{"compound": "hexagonal Ti2AlC", "space_group": "#194", "system": "vacancy-assisted zinc migration, on Al's site, paired with a vacancy of Al", "method": "optB86b-vdW on r2SCAN geometries", "remark": "the same calculation in r2SCAN missed its lab check", "activation energy of diffusion at a fixed vacancy concentration [eV]": 0.75}